Computed values

Within DFT-r2SCAN, LiRuGa2 in No. 225 (remark: not checked against measurements) is found to have a Li s-orbital share of the PDOS at E_F of 1 %, a percentage Li p character of the projected density of states at the Fermi level of 1 %, a Ru s-orbital share of the PDOS at E_F of 3 %, a percentage Ru p character of the projected density of states at the Fermi level of 2 %, a PDOS_Ru-d(E_F)/ΣPDOS(E_F) of 53 % and a Ga s-orbital share of the PDOS at E_F of 5 %.
θ-CuGa2 was studied in DFT-r2SCAN (remark: not checked against measurements), where its Cu s-orbital share of the PDOS at E_F equals 2 %, its percentage Cu p character of the projected density of states at the Fermi level equals 3 %, its PDOS_Cu-d(E_F)/ΣPDOS(E_F) equals 14 %, its Ga s-orbital share of the PDOS at E_F equals 17 %, its percentage Ga p character of the projected density of states at the Fermi level equals 63 % and its PDOS_Ga-d(E_F)/ΣPDOS(E_F) equals 1 %.
Within DFT-r2SCAN, LiBi in P4/mmm (remark: not checked against measurements) is found to have a Li s-orbital share of the PDOS at E_F of 2 %, a percentage Li p character of the projected density of states at the Fermi level of 3 %, a Bi s-orbital share of the PDOS at E_F of 5 %, a percentage Bi p character of the projected density of states at the Fermi level of 89 % and a PDOS_Bi-d(E_F)/ΣPDOS(E_F) of 1 %.
Within DFT-r2SCAN, L12 NbRh3 (remark: not checked against measurements) is found to have a Nb s-orbital share of the PDOS at E_F of 3 %, a percentage Nb p character of the projected density of states at the Fermi level of 1 %, a PDOS_Nb-d(E_F)/ΣPDOS(E_F) of 12 %, a Rh s-orbital share of the PDOS at E_F of 3 %, a percentage Rh p character of the projected density of states at the Fermi level of 4 % and a PDOS_Rh-d(E_F)/ΣPDOS(E_F) of 77 %.
Within DFT-r2SCAN, TiB (titanium monoboride) in No. 62 (remark: not checked against measurements) is found to have a Ti s-orbital share of the PDOS at E_F of 2 %, a percentage Ti p character of the projected density of states at the Fermi level of 1 %, a PDOS_Ti-d(E_F)/ΣPDOS(E_F) of 89 % and a percentage B p character of the projected density of states at the Fermi level of 7 %.
SrNi3Ge2 in No. 194 was studied in DFT-r2SCAN (remark: not checked against measurements), where its percentage Ge p character of the projected density of states at the Fermi level equals 25 %.
Within DFT-r2SCAN, CaCu4In in No. 216 (remark: not checked against measurements) is found to have an In s-orbital share of the PDOS at E_F of 2 % and a percentage In p character of the projected density of states at the Fermi level of 41 %.
Within DFT-r2SCAN, LiRhAl2 in No. 225 (remark: not checked against measurements) is found to have a percentage Al p character of the projected density of states at the Fermi level of 55 % and a PDOS_Al-d(E_F)/ΣPDOS(E_F) of 1 %.
Within DFT-r2SCAN, Li2PtGa in No. 216 (remark: not checked against measurements) is found to have a percentage Ga p character of the projected density of states at the Fermi level of 53 %.
Within DFT-r2SCAN, Li2PdGa in No. 216 (remark: not checked against measurements) is found to have a percentage Ga p character of the projected density of states at the Fermi level of 57 %.
TaMoN in No. 129 was studied in DFT-r2SCAN (remark: not checked against measurements; the lattice has imaginary phonons at 295 K in one or more functionals), where its Ta s-orbital share of the PDOS at E_F equals 2 %, its percentage Ta p character of the projected density of states at the Fermi level equals 1 %, its PDOS_Ta-d(E_F)/ΣPDOS(E_F) equals 45 %, its Mo s-orbital share of the PDOS at E_F equals 1 %, its percentage Mo p character of the projected density of states at the Fermi level equals 1 % and its PDOS_Mo-d(E_F)/ΣPDOS(E_F) equals 44 %.
Within DFT-r2SCAN, NbRh in No. 10 (remark: not checked against measurements; the lattice has imaginary phonons at 295 K in one or more functionals) is found to have a Nb s-orbital share of the PDOS at E_F of 4 %, a percentage Nb p character of the projected density of states at the Fermi level of 2 %, a PDOS_Nb-d(E_F)/ΣPDOS(E_F) of 62 %, a Rh s-orbital share of the PDOS at E_F of 2 %, a percentage Rh p character of the projected density of states at the Fermi level of 3 % and a PDOS_Rh-d(E_F)/ΣPDOS(E_F) of 27 %.
LiNi2Sn in No. 225 was studied in DFT-r2SCAN (remark: not checked against measurements; the lattice has imaginary phonons at 295 K in one or more functionals), where its percentage Sn p character of the projected density of states at the Fermi level equals 20 %.
Within DFT-r2SCAN, Pd2B in Pnnm (remark: not checked against measurements) is found to have a Pd s-orbital share of the PDOS at E_F of 9 %, a percentage Pd p character of the projected density of states at the Fermi level of 5 %, a PDOS_Pd-d(E_F)/ΣPDOS(E_F) of 51 %, a B s-orbital share of the PDOS at E_F of 8 % and a percentage B p character of the projected density of states at the Fermi level of 27 %.
CaZn2Al2 in No. 139 was studied in DFT-r2SCAN (remark: not checked against measurements), where its Al s-orbital share of the PDOS at E_F equals 5 %, its percentage Al p character of the projected density of states at the Fermi level equals 53 % and its PDOS_Al-d(E_F)/ΣPDOS(E_F) equals 1 %.
Sc2RuIn in No. 123 was studied in DFT-r2SCAN (remark: not checked against measurements), where its Sc s-orbital share of the PDOS at E_F equals 3 %, its percentage Sc p character of the projected density of states at the Fermi level equals 2 %, its PDOS_Sc-d(E_F)/ΣPDOS(E_F) equals 49 %, its Ru s-orbital share of the PDOS at E_F equals 1 %, its percentage Ru p character of the projected density of states at the Fermi level equals 3 % and its PDOS_Ru-d(E_F)/ΣPDOS(E_F) equals 16 %.